Computed values

hybrid DFT (HSE06) predicts that substitutional N on an O site near the amorphous SiO2/amorphous InGaZnO4 interface (at a depth of 1.3 Å in amorphous InGaZnO4 from interface 1) (remark: one site in one model; one charge is only metastable; the glass itself may hold the carrier; includes a wider rearrangement of the stack; an unsure charge correction; its depth differs with its charge; this method missed its lab check) has a thermodynamic charge-state transition energy (+2/+1) measured from the valence band top of amorphous InGaZnO4 of 2.80 eV.